DFT results

formula; symmetry; system; functional; remark; substitution energy E_sub [eV]
Cs3Bi2Br9; P-3m1; Cl substituting for Br (next to 1 Bi), 1 in 18; DFT-HSE06; doubtful: it includes the strain energy of another functional's geometry; -0.3